According to r²SCAN, tetragonal SrCuSb₂O₅ in P4/mbm has a magnetization M of 0.00 μB/atom.